{"formula": "rhombohedral Mg3N2", "sg": "R-3c, rhombohedral", "xc": "r²SCAN", "highest phonon frequency [cm-1]": 685, "highest longitudinal phonon frequency at gamma [cm-1]": 685, "mean phonon frequency [cm-1]": 385, "Debye temperature of the mean phonon frequency [K]": 739, "widest phonon gap [cm-1]": 0, "zero point energy [meV/atom]": 71.6}
{"formula": "GaAlCrF6", "sg": "C2", "xc": "r²SCAN+U", "highest phonon frequency [cm-1]": 653, "highest longitudinal phonon frequency at gamma [cm-1]": 653}
{"formula": "aluminate sodalite Al6Cd4O12S", "xc": "r²SCAN", "highest phonon frequency [cm-1]": 893, "highest longitudinal phonon frequency at gamma [cm-1]": 893, "mean phonon frequency [cm-1]": 411, "Debye temperature of the mean phonon frequency [K]": 789, "widest phonon gap [cm-1]": 34, "zero point energy [meV/atom]": 76.5}
{"formula": "monoclinic MnBF5", "sg": "C2/c, monoclinic", "xc": "r²SCAN+U", "highest phonon frequency [cm-1]": 1168, "highest longitudinal phonon frequency at gamma [cm-1]": 1168}
{"formula": "monoclinic C4H6CdO2S4", "sg": "C2/c, monoclinic", "xc": "r²SCAN+rVV10", "highest phonon frequency [cm-1]": 3154, "mean phonon frequency [cm-1]": 898, "Debye temperature of the mean phonon frequency [K]": 1722, "widest phonon gap [cm-1]": 1540, "zero point energy [meV/atom]": 166.9, "isochoric specific heat at 298 K [J/(g K)]": 0.675}
{"formula": "monoclinic W3Dy2O12", "sg": "C2/c, monoclinic", "xc": "r²SCAN", "highest phonon frequency [cm-1]": 975, "highest longitudinal phonon frequency at gamma [cm-1]": 975, "mean phonon frequency [cm-1]": 384, "Debye temperature of the mean phonon frequency [K]": 736, "widest phonon gap [cm-1]": 120, "zero point energy [meV/atom]": 71.4}
{"formula": "HgMoO4", "sg": "C2/c", "xc": "r²SCAN", "highest phonon frequency [cm-1]": 960, "highest longitudinal phonon frequency at gamma [cm-1]": 960, "mean phonon frequency [cm-1]": 353, "Debye temperature of the mean phonon frequency [K]": 678, "widest phonon gap [cm-1]": 92, "zero point energy [meV/atom]": 65.7}
{"formula": "trigonal RuCoAcO6", "sg": "P312, trigonal", "xc": "r²SCAN+U", "remark": "has imaginary modes; may be too low, without LO-TO splitting", "highest phonon frequency [cm-1]": 716}
{"formula": "CuBO2", "sg": "I-42d", "xc": "r²SCAN", "highest phonon frequency [cm-1]": 1062, "highest longitudinal phonon frequency at gamma [cm-1]": 1062, "mean phonon frequency [cm-1]": 497, "Debye temperature of the mean phonon frequency [K]": 954, "widest phonon gap [cm-1]": 0, "zero point energy [meV/atom]": 92.5}
{"formula": "Sc4BiS2", "sg": "Cmcm", "xc": "r²SCAN", "highest phonon frequency [cm-1]": 390, "mean phonon frequency [cm-1]": 203, "Debye temperature of the mean phonon frequency [K]": 389, "widest phonon gap [cm-1]": 52, "zero point energy [meV/atom]": 37.8, "isochoric specific heat at 298 K [J/(g K)]": 0.351}
{"formula": "Sc2S3", "sg": "C2/c", "xc": "r²SCAN", "highest phonon frequency [cm-1]": 408, "highest longitudinal phonon frequency at gamma [cm-1]": 408, "mean phonon frequency [cm-1]": 226, "Debye temperature of the mean phonon frequency [K]": 433, "widest phonon gap [cm-1]": 0, "zero point energy [meV/atom]": 42.0}
{"formula": "orthorhombic Ta2ZnO6", "sg": "Imm2, orthorhombic", "xc": "r²SCAN", "highest phonon frequency [cm-1]": 954, "highest longitudinal phonon frequency at gamma [cm-1]": 954, "mean phonon frequency [cm-1]": 356, "Debye temperature of the mean phonon frequency [K]": 683, "widest phonon gap [cm-1]": 125, "zero point energy [meV/atom]": 66.3}
{"formula": "CaNi3(P2O7)2", "sg": "P21/c", "xc": "r²SCAN+U", "highest phonon frequency [cm-1]": 1232, "highest longitudinal phonon frequency at gamma [cm-1]": 1232, "mean phonon frequency [cm-1]": 494, "Debye temperature of the mean phonon frequency [K]": 947, "widest phonon gap [cm-1]": 169, "zero point energy [meV/atom]": 91.8}
{"formula": "hexagonal Mo2Se3S", "sg": "P-6m2, hexagonal", "xc": "r²SCAN+rVV10", "highest phonon frequency [cm-1]": 455, "mean phonon frequency [cm-1]": 226, "Debye temperature of the mean phonon frequency [K]": 433, "widest phonon gap [cm-1]": 26, "zero point energy [meV/atom]": 42.0, "isochoric specific heat at 298 K [J/(g K)]": 0.291}
{"formula": "orthorhombic MnZnBaSe3", "sg": "Cmcm, orthorhombic", "xc": "r²SCAN+rVV10", "highest phonon frequency [cm-1]": 243, "highest longitudinal phonon frequency at gamma [cm-1]": 242, "mean phonon frequency [cm-1]": 123, "Debye temperature of the mean phonon frequency [K]": 235, "widest phonon gap [cm-1]": 0, "zero point energy [meV/atom]": 22.8}
{"formula": "beta-GaS", "sg": "P6_3/mmc, hexagonal", "xc": "r²SCAN+rVV10", "highest phonon frequency [cm-1]": 377, "mean phonon frequency [cm-1]": 222, "Debye temperature of the mean phonon frequency [K]": 426, "widest phonon gap [cm-1]": 65, "zero point energy [meV/atom]": 41.3, "isochoric specific heat at 298 K [J/(g K)]": 0.438, "experiment": "Debye temperature 215 K (hexagonal)"}